Simulation summary

| Crystal | System | Method | Remark | Vertical absorption energy for exciting a valence band electron to the defect at charge +2 [eV] |
|---|---|---|---|---|
| monoclinic HfO$_2$ | lithium dopant on a hafnium site, net spin 3 μB at charge +2 and 2 μB at charge +1 | DD-r2SCAN | the same atoms are lower as another defect; the spin is unsure; the host also self-traps holes; such values missed their lab check | 2.09 |